Computed values

- Bi2 Cu2 O2 Se1 Te1 [P4mm]: r²SCAN size of the O NMR quadrupolar coupling C<sub>Q</sub> 0.703 MHz, highest-frequency O NQR line 0.205 MHz, tellurium electric field gradient (V<sub>zz</sub>) 12.5 ×10²¹ V/m², EFG asymmetry parameter η at the Te site 0.00, selenium electric field gradient (V<sub>zz</sub>) 0.53 ×10²¹ V/m², EFG asymmetry parameter η at the Se site 0.00
- C<sub>13</sub>H<sub>10</sub>Br<sub>2</sub>N<sub>2</sub> [C2/c]: r²SCAN+rVV10 occupation n_2p per C atom 2.7, normalized first moment of the occupied C 2p projected density of states about the VBM -4.24 eV, occupation n_1s per H atom 0.7, normalized first moment of the occupied H 1s projected density of states about the VBM -4.86 eV, occupation n_2p per N atom 3.5, normalized first moment of the occupied N 2p projected density of states about the VBM -2.67 eV
- Zr5Ir2Bi2 [Cmce]: r²SCAN product of resistivity and electron mean free path along the least favourable axis 35.8 ×10⁻¹⁶ Ω m²
- Cr1 Fe1 Hf1 [Imma]: r²SCAN 450 nm reflectance 56 %, 550 nm reflectance 59 %, 633 nm reflectance 60 %, 650 nm reflectance 60 %
- C<sub>14</sub>H<sub>20</sub>BN [P2<sub>1</sub>/m]: r²SCAN+rVV10 conduction-band density-of-states effective mass 8.7 m0, effective DOS N<sub>c</sub> (T = 300 K) 6.5e+20 cm⁻³, energy separation between the two lowest conduction bands 0.00 eV, hole mass 2.5 m0, hole DOS effective mass 4.6 m0, 300 K effective density of valence-band states N<sub>V</sub> 2.5e+20 cm⁻³
- P1 Rh2 Sr8 [C2/m]: r²SCAN ΔE<sub>f</sub> -0.3 eV atom⁻¹
- MnAl3 [P42/mnm]: r²SCAN CIELAB lightness 76, a* value -1, colour coordinate b* 0.00, chroma C* 1
- ScZr4In5 [P4/mmm]: r²SCAN Drude plasma frequency 4.45 eV, rms band velocity at the Fermi level 5.40 ×10⁵ m/s, bulk resistivity × electron mean free path 14.2 ×10⁻¹⁶ Ω m², ħω_p,min 3.01 eV, largest principal plasma frequency 5.02 eV, product of resistivity and electron mean free path along the most favourable axis 11.3 ×10⁻¹⁶ Ω m²
- Ag1 Pd1 Y1 [Cmcm]: r²SCAN wavelength of the dip in R(λ) 460 nm, reflectivity at the dip 33 %
- C3 Mo2 Sc1 Ti1 [Cm]: r²SCAN 450 nm reflectance 45 %, 550 nm reflectance 50 %, 633 nm reflectance 50 %, 650 nm reflectance 50 %
- L21 Fe<sub>2</sub>CrAl: r²SCAN density of electronic states at ε<sub>F</sub> 0.60 per eV per atom
- Ac1 Na3 Pm2 Se6 [C2/m]: r²SCAN+rVV10 out-of-plane hole effective mass (⊥ ab) 0.61 m0, m<sub>h</sub>* (∥ a) 2.2 m0, effective mass of holes in the b direction 2.3 m0
- Mn1 S3 Sc1 Tl1 [Cmcm]: r²SCAN net magnetization 0.0 μB per atom
- YAuGa6 [P4/mmm]: r²SCAN K<sub>0</sub> 85 GPa
- Rh1 Sb5 Ti10 [I422]: r²SCAN density of electronic states at ε<sub>F</sub> 0.71 per eV per atom
- RbBeUS4 [P21/m]: r²SCAN rubidium electric field gradient (V<sub>zz</sub>) 3.06 ×10²¹ V/m², EFG asymmetry parameter η at the Rb site 0.77, size of the Rb NMR quadrupolar coupling C<sub>Q</sub> 9.87 MHz, highest-frequency Rb NQR line 5.39 MHz, beryllium electric field gradient (V<sub>zz</sub>) -0.086 ×10²¹ V/m², EFG asymmetry parameter η at the Be site 0.39
- C<sub>12</sub>H<sub>14</sub>ClN<sub>5</sub>O<sub>2</sub>S [P-1]: r²SCAN+rVV10 size of the Cl NMR quadrupolar coupling C<sub>Q</sub> 67.4 MHz, highest-frequency Cl NQR line 33.7 MHz
- indium monosulfide [R3m]: r²SCAN+rVV10 E(VB) − E(VB−1) 1.33 eV
- Pt7 Ru1 [Fm-3m]: r²SCAN (remark: metallic, and in good metals electrons carry most of the heat) κ<sub>e</sub> (Wiedemann–Franz, 300 K) 33 W m-1 K-1, B/G 3.71, longitudinal wave velocity 4.20 km/s, speed of sound (transverse waves) 1.87 km/s, mean sound velocity v<sub>m</sub> 2.11 km/s, Debye temperature T<sub>D</sub> 254 K, κ<sub>L</sub>,min 0.72 W m-1 K-1
- rubidium uranate [I4/mmm]: r²SCAN+SOC SOC-induced valence-band spin splitting 0.00 meV, VB spin-splitting coefficient α 0.00 eV Å, spin splitting Δ<sub>CB</sub> 0.00 meV, conduction-band spin-splitting coefficient α 0.00 eV Å
- C<sub>26</sub>H<sub>20</sub>N<sub>2</sub>O<sub>4</sub>S<sub>4</sub> [P-1]: r²SCAN+rVV10 calculated electronic band gap 1.2 eV
- Ga1 Sc1 Sn1 [Cmcm]: r²SCAN 450 nm reflectance 55 %, 550 nm reflectance 60 %, 633 nm reflectance 63 %, 650 nm reflectance 63 %
- Au1 Fe1 Pt4 [P4/mmm]: r²SCAN unscreened plasma energy of the conduction electrons 6.85 eV, smallest eigenvalue of the unscreened plasma frequency tensor 4.76 eV, quasi-static Q<sub>LSPR</sub> (−ε<sub>1</sub>/ε<sub>2</sub>) at 633 nm 0.60, absorptance averaged over the solar spectrum in the opaque limit 28 %, visible light transmission (VLT) through a 10 nm film 19 %, energy width ΔE of the hyperbolic window 0.00 eV
- Ba2 La2 Ni1 O12 Te2 [R-3]: r²SCAN+U average nickel spin moment with its induced spin polarisation included 2 μB
- W3Mo13 [Amm2]: r²SCAN average atomic basin volume of tungsten from Bader analysis 16.7 Å³, average atomic basin volume of molybdenum from Bader analysis 15.4 Å³
- B1 Co1 Hf1 Ru2 [P4/mmm]: r²SCAN unscreened plasma energy of the conduction electrons 3.13 eV, lowest plasmon excitation energy 13.85 eV, absorptance averaged over the solar spectrum in the opaque limit 51 %, visible light transmission (VLT) through a 10 nm film 21 %, energy width ΔE of the hyperbolic window 0.00 eV, mean imaginary part of the interband dielectric function from 800 to 2500 nm 21
- Y6ZnS5 [C2/m]: r²SCAN optical absorption per unit volume of a small spherical particle in water between 400 and 700 nm 35 μm²/μm³, optical absorption per unit volume of a small spherical particle in water between 700 and 1350 nm 7.9 μm²/μm³
- ScZn2Ga [Cmcm]: r²SCAN wavelength of the dip in R(λ) 460 nm, reflectivity at the dip 48 %
- Ga1 Pt2 Y2 [Immm]: r²SCAN interband ε<sub>2</sub> at 3 eV 7.5, interband ε<sub>2</sub> at 5 eV 8.6
- LiMn<sub>2</sub>(PO<sub>4</sub>)<sub>2</sub>·2H<sub>2</sub>O [P1]: r²SCAN+U conduction-band effective mass 11.00 m0
- Ti5TaC3 [C2/m]: r²SCAN average atomic basin volume of titanium from Bader analysis 11.3 Å³, average atomic basin volume of tantalum from Bader analysis 20.1 Å³, average atomic basin volume of carbon from Bader analysis 14.3 Å³
- Fe2 Ni1 Se4 [C2/m]: r²SCAN elastic stiffness constant C<sub>11</sub> 71.4 GPa, elastic stiffness constant C<sub>12</sub> 38.3 GPa, elastic stiffness constant C<sub>13</sub> 22.6 GPa, elastic stiffness constant C<sub>22</sub> 108 GPa, elastic stiffness constant C<sub>23</sub> 36.5 GPa, elastic stiffness constant C<sub>33</sub> 118 GPa